First-principles data

[PET-OMat-S+D3(BJ) (machine-learned potential)] AlBNAs (P-6m2), +1% biaxial strain in the (0001) plane: strain energy = 4.893 meV per atom, average in-plane stress (tensile positive) = 4.986 GPa
[PET-OMAD-S (machine-learned potential)] Sn₂Ge₂P₂IBr, two-dimensional (2D) nanosheet, -0.75% biaxial strain in its plane: strain energy = 0.590 meV per atom, mean in-plane stress (σxx + σyy)/2 (negative in compression) = -0.577 N/m
[DFT-PBE] Ta2Se8I (I422), -1.6% biaxial strain in the (001) plane: strain energy = 2.506 meV per atom, average in-plane stress (tensile positive) = -0.701 GPa
[r2SCAN+rVV10] cubic SrTiO₃, +1.6% uniaxial strain along [110]: strain energy = 2.698 meV per atom, axial stress under uniaxial loading (tensile positive) = 4.763 GPa
[DFT-PBE] ordered Ge₀.₅Si₂.₅N₄ (R-3m), +2.4% biaxial strain in the (0001) plane: strain energy = 21.45 meV per atom, average in-plane stress (tensile positive) = 15.87 GPa
[DFT-PBEsol] Pt₃Zn₃Sn₂ (Pmm2), -1% biaxial strain in the (010) plane (remark: doubtful): strain energy = 1.906 meV per atom
[DFT-PBE] In₂Ga₂AlAs₅ (R3m), +2% uniaxial strain along [1-100]: strain energy = 2.598 meV per atom, axial stress under uniaxial loading (tensile positive) = 1.647 GPa
[GFN1-xTB (tight binding)] wurtzite CuCl (P6₃mc), +1% biaxial strain in the (0001) plane, other dimensions held: strain energy = 1.646 meV per atom, average in-plane stress (tensile positive) = 1.233 GPa